Task: estimate the HISS result for a (010)-oriented ZrSb surface (space group Cmcm, no. 63) (slab thickness = 5.2 Å).
Answer: density of states N(E) averaged over approximately EF ± 0.2 eV 0.549 states/eV per atom

Q: What does r²SCAN give for a neutral Pt vacancy in RhCo2Pt (space group P4/mmm) (32-atom cell)?
A: The density of states N(E) averaged over approximately EF ± 0.4 eV is 0.833 states/eV per atom, the near-EF spin polarization is -54.82 %, the net spin magnetisation per cell is 43.71 Bohr magnetons and the highest spin moment of any atom is 2.227 Bohr magnetons.

Task: estimate the PET-OMat-S (machine-learned potential) result for Mg4ZnSe5 (space group I-4m2).
Answer: elastic constant C44 23.04 GPa, Hill-averaged Poisson ratio 0.335, longitudinal wave velocity of the polycrystalline aggregate 4.422 km s⁻¹, transverse sound velocity vt of the polycrystalline aggregate 2.200 km s⁻¹ and Debye temperature (elastic) 247.2 K

Task: estimate the GGA-PBEsol result for Nb2WMo6 (space group C2/m, no. 12) (remark: without LO-TO splitting).
Answer: highest-frequency Γ mode without LO–TO splitting 267 1/cm

Task: estimate the r²SCAN result for the (001) surface of FrGaS2 (space group C2/c) (10.9 Å film).
Answer: ionization potential (IP) 5.5 eV

Q: What does mBEEF give for a (110) film of MgNi2Ga (about 8 Å thick, with In for the outermost Ga) (remark: doubtful)?
A: The density of states N(E) averaged over approximately EF ± 0.2 eV is 0.459 states/eV per atom.

Q: What does GGA-PBEsol give for a neutral calcium vacancy defect in Ca2RhPd3Ge4 (space group P-4m2, no. 115) (40-atom supercell, elemental reference states)?
A: The energy of formation is 3.3 eV.

Q: What does r²SCAN+D3(BJ) give for an antimony dopant on a tellurium site in ordered SnS1.5Te0.5 (space group P3m1, no. 156) (substituted fraction x = 1/4)?
A: The density of states N(E) averaged over approximately EF ± 0.4 eV is 0.233 states/eV per atom.

Q: What does GW (G₀W₀@r²SCAN) give for RbP2H3O6 (space group P-1)?
A: The calculated maximum gap around the Fermi energy is 8.471 eV and the calculated HOMO-LUMO energy gap ΔEHL is 8.471 eV.

Q: What does SevenNet-l3i5 (machine-learned potential) give for ScPtNiGa (space group P63mc, no. 186)?
A: The average volume per atom is 16 Å³ per atom.

Q: What does HSE give for the (110) surface of Pt3Si (space group C2/m) (13.6 Å film)?
A: The electron work function is 5.5 eV.

Q: What does LDA give for a phosphorus dopant on an arsenic site in Zr3CAs (space group Cmcm, no. 63) (substituted fraction x = 1/6)?
A: The density of states N(E) averaged over approximately EF ± 0.4 eV is 0.456 states/eV per atom.

Q: What does r²SCAN give for a silver dopant on a magnesium site in Mg2Ti3AlS8 (space group R-3m, no. 166) (substituted fraction x = 1/4)?
A: The density of states N(E) averaged over approximately EF ± 0.4 eV is 0.331 states/eV per atom, the near-EF spin polarization is 87.66 %, the net spin magnetisation per cell is 4.999 Bohr magnetons and the highest spin moment of any atom is 0.785 Bohr magnetons.

Q: What does HISS+SOC give for La2Ni2O5 (space group P42/m) (remark: doubtful)?
A: The reciprocal of the direction-averaged inverse hole effective mass is 6.743 m0.

Task: estimate the LDA result for a (001)-oriented UMn4P2 surface (space group P42/mnm, no. 136) (slab thickness = 8.9 Å) (remark: doubtful).
Answer: density of states N(E) averaged over approximately EF ± 0.2 eV 1.688 states/eV per atom

Q: What does HLE16 give for the (001) facet of ferropseudobrookite (FeTi2O5) (slab thickness = 10.0 Å)?
A: The electron affinity χ is 5.6 eV.

Q: What does HSE give for an iron dopant on a niobium site in cation-ordered rock-salt Li3NbO4 (substituted fraction x = 1/4) (remark: doubtful)?
A: The energy of substitution is 7.0 eV.

Task: estimate the HSE result for a neutral ruthenium-on-tungsten antisite in RuWO5 (space group Pmma, no. 51) (28-atom supercell, elemental reference states) (remark: doubtful: it includes the strain energy of another functional's geometry).
Answer: energy of formation 6.0 eV

Q: What does r²SCAN give for Sr2Pd5P2 (space group P4/mmm, no. 123)?
A: The length of lattice vector a is 4.270 Å and the unit-cell edge length c is 8.858 Å.

Task: estimate the HSE result for BaMg2TeS2 (space group Immm, no. 71).
Answer: calculated VBM–CBM gap 1.9 eV

Q: What does HSE06+D3 give for a sheet of Tl2O2ClBr (space group Pmm2) (3 layers)?
A: The calculated direct band gap is 1.501 eV.

Q: What does LDA give for PtPd14Bi (space group Amm2)?
A: The density of states N(E) averaged over approximately EF ± 0.4 eV is 1.533 states/eV per atom.

Q: What does r²SCAN give for BaMgGa (space group P4/nmm)?
A: The density of states N(E) averaged over approximately EF ± 0.4 eV is 0.686 states/eV per atom.

Task: estimate the HSE result for a (101)-oriented Au5Ag4Ge surface (space group P4/mmm, no. 123) (slab thickness = 11.4 Å) (remark: doubtful: it includes the strain energy of another functional's geometry).
Answer: surface energy σ 0.9 J/m²

Q: What does HSE give for a (0001) film of Fe7Ni2 (about 7 Å thick ({111} on the underlying cubic axes), with Mn for the outermost Fe)?
A: The calculated VBM–CBM gap is 0.0 eV.

Task: estimate the r²SCAN+D3(BJ)-ATM result for a neutral B interstitial in Zr6N2O (space group Pnnm) (36-atom cell, from the pure elements) (remark: doubtful: it includes the strain energy of another functional's geometry).
Answer: energy of formation -0.7 eV

Q: What does PBEsol+DMFT give for CsMnBr3 (space group P63/mmc) (remark: not the ground state)?
A: The calculated VBM–CBM gap is 4.4 eV.

Q: What does PET-OMAD-S (machine-learned potential) give for Lu substituting for Y in YFe2Ga2C (space group P4/mmm) (1 in 4)?
A: The energy of substitution is 0.6 eV.

Q: What does PBEsol+DMFT give for a fluorine dopant on an oxygen site (next to 1 Nb) in NbMoO5 (space group P4/nmm, no. 129) (substituted fraction x = 1/20)?
A: The highest long-lived on-site d-electron moment in the paramagnetic (PM) phase is 0.515 Bohr magnetons and the highest instantaneous on-site magnetic moment of the d electrons is 1.617 Bohr magnetons.

Task: estimate the r²SCAN+D3(BJ) result for a neutral H interstitial in SnSiO4 (space group Cmmm) (24-atom cell, from the pure elements).
Answer: energy of formation 2.4 eV

Task: estimate the PET-MAD-S 1.6 (machine-learned potential) result for Sc6RuGe2 (space group P-62m, no. 189).
Answer: elastic constant C44 52.78 GPa, Hill-averaged Poisson ratio 0.285, longitudinal wave velocity of the polycrystalline aggregate 5.252 km s⁻¹, transverse sound velocity vt of the polycrystalline aggregate 2.882 km s⁻¹ and Debye temperature (elastic) 349.9 K

Task: estimate the r²SCAN+rVV10 result for a (110)-oriented elpasolite K2NaCrF6 surface (slab thickness = 5.8 Å).
Answer: ionization potential (IP) 5.1 eV